Simulation summary

orthorhombic Ru5Ir (Cmmm) was studied in PET-OMat-S (machine-learned potential), where its bulk modulus B0 equals 303 GPa. Within DFT (r2SCAN), wolframite-type InVO4 is found to have a cell length a of 4.745 Å, a cell parameter along the b axis of 5.635 Å, a lattice parameter c of 4.953 Å, a ρ of 5.766 g/cm³, a mean nearest-neighbor separation of 1.839 Å and a β angle of the conventional unit cell of 92.22 degrees. Measurements on InVO4 (phase not stated) find a density of 4.61 g/cm³ (crystalline phase). Within GFN1-xTB (tight binding), rhombohedral Ga3Al2P4Sb (R3m) ((11-20) in-plane biaxial strain of -2.25%) is found to have a volume of 22.5 A^3/atom. tetragonal Pb2SnNbO6 (P4/mmm) was studied in MACE-MPA-0 (machine-learned potential) (remark: without LO-TO splitting), where its highest optical phonon frequency at Γ equals 586 cm-1. monoclinic Pb3CdSeTe3 (Cm) ((001) in-plane biaxial strain of +2%) was studied in DFT (r2SCAN), where its volume equals 32.9 A^3/atom. Within DFT (LDA), tetragonal WCr2PtC (P4/mmm) (same cell size and shape as WCr2PtN) is found to have a total magnetic moment per atom of 0.00 μB per atom. C3H20N4O10 (Fmm2) was studied in DD-RSH-CAM, where its computed E_gap equals 9.83 eV. orthorhombic AuRhGeS4 (Imma) was studied in hybrid DFT (HSE06), where its computed E_gap equals 1.35 eV. Within DFT (r2SCAN), tetragonal MgGeS2 (P4/mmm) is found to have an elastic tensor component C44 of 40.63 GPa, a ν_VRH of 0.213, an isotropic aggregate VP of 6.315 km s⁻¹, an isotropic aggregate VS of 3.812 km s⁻¹ and a Debye temperature from elastic wave velocities of 473.6 K. rhombohedral TiIn2AlO6 (R3) (+2% equibiaxial strain in (0001), other strain components zero) was studied in DFT (r2SCAN), where its total magnetic moment per atom equals 0.09 μB per atom. monoclinic C5FeO5 (C2/c) (under an applied pressure of 4 GPa) was studied in optB86b-vdW (remark: doubtful), where its reciprocal of the direction-averaged inverse hole effective mass equals 5.205 m_e. monoclinic AlGaSSe2 (Cm) (57% unlike-species pairs, Cm ordering) was studied in hybrid DFT (HSE06), where its total energy with respect to the Cc-ordered phase equals -0.735 meV atom⁻¹. Within DFT (PBEsol), MgCd2ZnTe4 (P3m1) is found to have a conduction-band effective mass of 0.09 m_e. Within rev-vdW-DF2, trigonal Ta2WVO8 (P3m1) (remark: doubtful) is found to have a total magnetic moment per atom of 0.09 μB per atom. Within DFT (r2SCAN), Sc2Ag2Cu2MgIn (P-4m2) is found to have an elastic tensor component C33 of 115.2 GPa, an elastic tensor component C44 of 58.65 GPa, a ν_VRH of 0.321, an isotropic aggregate VP of 4.583 km s⁻¹, an isotropic aggregate VS of 2.354 km s⁻¹ and a Debye temperature from elastic wave velocities of 301.8 K. rhombohedral Zr5Si2C3 (R-3m) (same cell size and shape as Zr5Ga2C3) was studied in DFT (r2SCAN) (remark: doubtful), where its average DOS within approximately ±0.2 eV of the Fermi level equals 0.295 states/eV per atom.